Computed values

r²SCAN gives Y2Pd6Sb3 in P-62m a per-atom electron population of the occupied Y(4d) states of 2.0, a centroid of the occupied Y 4d PDOS (EF = 0) of -2.72 eV, a per-atom electron population of the occupied Pd(4d) states of 9.4, a centroid of the occupied Pd 4d PDOS (EF = 0) of -3.22 eV, a per-atom electron population of the occupied Sb(5s) states of 1.5 and a centroid of the occupied Sb 5s PDOS (EF = 0) of -10.61 eV. r²SCAN predicts that RhPtCuIn in F-43m has a per-atom electron population of the occupied Rh(4d) states of 8.5, a centroid of the occupied Rh 4d PDOS (EF = 0) of -1.93 eV, a per-atom electron population of the occupied Pt(5d) states of 9.1, a centroid of the occupied Pt 5d PDOS (EF = 0) of -3.21 eV, a per-atom electron population of the occupied Cu(3d) states of 9.7 and a centroid of the occupied Cu 3d PDOS (EF = 0) of -2.20 eV. r²SCAN+U+rVV10 gives PbHgMnCl6 in P-31c a per-atom electron population of the occupied Pb(6s) states of 2.0, a mean energy of the filled lead 6s states measured from the valence band edge of -6.26 eV, a per-atom electron population of the occupied Pb(6p) states of 1.2, a per-atom electron population of the occupied Hg(5d) states of 10, a mean energy of the filled mercury 5d states measured from the valence band edge of -5.63 eV and a per-atom electron population of the occupied Mn(3d) states of 5.2. r²SCAN gives Cd2OTe in I-42d a per-atom electron population of the occupied Cd(4d) states of 9.9, a mean energy of the filled cadmium 4d states measured from the valence band edge of -7.95 eV, a per-atom electron population of the occupied O(2p) states of 5.3, a mean energy of the filled oxygen 2p states measured from the valence band edge of -2.98 eV, a per-atom electron population of the occupied Te(5s) states of 1.9 and a mean energy of the filled tellurium 5s states measured from the valence band edge of -10.56 eV. r²SCAN+rVV10 gives C6H14ClNO3Zn in P-1 a per-atom electron population of the occupied C(2p) states of 2.8, a mean energy of the filled carbon 2p states measured from the valence band edge of -5.16 eV, a per-atom electron population of the occupied O(2p) states of 4.8, a mean energy of the filled oxygen 2p states measured from the valence band edge of -3.82 eV, a per-atom electron population of the occupied Cl(3p) states of 5.7 and a mean energy of the filled chlorine 3p states measured from the valence band edge of -1.33 eV. r²SCAN predicts that YMg2Zn4 in Immm has a per-atom electron population of the occupied Y(4d) states of 2.8, a centroid of the occupied Y 4d PDOS (EF = 0) of -2.08 eV, a per-atom electron population of the occupied Zn(3d) states of 10 and a centroid of the occupied Zn 3d PDOS (EF = 0) of -7.48 eV. r²SCAN gives Sc3PdC in Imma a per-atom electron population of the occupied Sc(3d) states of 1.7, a centroid of the occupied Sc 3d PDOS (EF = 0) of -2.00 eV, a per-atom electron population of the occupied Pd(4d) states of 9.3, a centroid of the occupied Pd 4d PDOS (EF = 0) of -3.25 eV, a per-atom electron population of the occupied C(2p) states of 3.6 and a centroid of the occupied C 2p PDOS (EF = 0) of -2.39 eV. r²SCAN predicts that Sc2ZrNi4Ge2Si2 in Immm has a per-atom electron population of the occupied Ge(4s) states of 1.4, a centroid of the occupied Ge 4s PDOS (EF = 0) of -9.11 eV, a per-atom electron population of the occupied Ge(4p) states of 3.2, a centroid of the occupied Ge 4p PDOS (EF = 0) of -3.11 eV, a per-atom electron population of the occupied Si(3p) states of 3.2 and a centroid of the occupied Si 3p PDOS (EF = 0) of -3.77 eV. r²SCAN+rVV10 gives TlAsI4 in C2/c a per-atom electron population of the occupied I(5p) states of 5.2 and a mean energy of the filled iodine 5p states measured from the valence band edge of -1.60 eV. r²SCAN predicts that FrKF4 in C2/c has a per-atom electron population of the occupied K(3p) states of 6.0, a mean energy of the filled potassium 3p states measured from the valence band edge of -9.10 eV, a per-atom electron population of the occupied F(2p) states of 5.4 and a mean energy of the filled fluorine 2p states measured from the valence band edge of -0.90 eV. r²SCAN predicts that YPdAl in Pbcm has a per-atom electron population of the occupied Y(4d) states of 2.0, a centroid of the occupied Y 4d PDOS (EF = 0) of -2.16 eV, a per-atom electron population of the occupied Pd(4d) states of 9.3, a centroid of the occupied Pd 4d PDOS (EF = 0) of -3.75 eV, a per-atom electron population of the occupied Al(3p) states of 2.3 and a centroid of the occupied Al 3p PDOS (EF = 0) of -2.87 eV. r²SCAN gives La2MgPd3Zn4 in P-4m2 a per-atom electron population of the occupied La(5d) states of 2.4, a centroid of the occupied La 5d PDOS (EF = 0) of -2.23 eV, a per-atom electron population of the occupied La(4f) states of 0.2, a centroid of the occupied La 4f PDOS (EF = 0) of -1.81 eV, a per-atom electron population of the occupied Pd(4d) states of 9.5 and a centroid of the occupied Pd 4d PDOS (EF = 0) of -3.25 eV.